DFT results

triclinic Bi<sub>8</sub>Ge<sub>3</sub>O<sub>18</sub> (No. 1) by r2SCAN -> theoretical band gap 2.91 eV
rhombohedral PtPdOs<sub>3</sub>Ru<sub>5</sub> (No. 160) by HSE06+D3 -> theoretical band gap 0.00 eV
BaGd4Si3O13 (P63) by HSE06 -> theoretical band gap 6.18 eV
triclinic TcTa<sub>7</sub>LaSr<sub>15</sub>O<sub>24</sub>N<sub>8</sub> (No. 1) by r2SCANh -> theoretical band gap 1.42 eV
orthorhombic TiCaSrO<sub>4</sub> (No. 57) by HSE06 -> theoretical band gap 3.59 eV
rhombohedral LaLi<sub>6</sub>Sb<sub>3</sub> (No. 166) by DD-r2SCANH with spin-orbit coupling -> theoretical band gap 0.62 eV
tetragonal Na<sub>8</sub>GdGa<sub>5</sub>Ge<sub>6</sub>O<sub>24</sub>B<sub>2</sub>H<sub>8</sub> (No. 81) by r2SCAN -> theoretical band gap 4.25 eV
tetragonal Mg<sub>15</sub>AgO<sub>16</sub> (No. 139) by HSE06 -> theoretical band gap 1.77 eV
MgUHf22O24N16 (Pm) by r2SCANh -> theoretical band gap 2.74 eV
triclinic WTa<sub>6</sub>PdLa<sub>8</sub>O<sub>32</sub> (No. 1) by r2SCANh -> theoretical band gap 1.95 eV
tetragonal ZnTe (No. 136) by HSE06 -> theoretical band gap 2.41 eV [lab value: ZnTe (F-43m): band gap = 2.26 eV (298 K)]
tetragonal Cs<sub>2</sub>Ge<sub>2</sub>Se<sub>5</sub> (No. 121) by HSE06 -> theoretical band gap 2.64 eV
rhombohedral WOS (No. 160) by HSE06 -> theoretical band gap 1.80 eV
Si12C11 (C222) by r2SCAN -> theoretical band gap 1.20 eV
trigonal Mg<sub>2</sub>SrAs<sub>2</sub> (No. 164) by r2SCAN+rVV10 -> theoretical band gap 1.69 eV
monoclinic SnTiYKO<sub>6</sub> (No. 14) by r2SCAN+rVV10 -> theoretical band gap 3.14 eV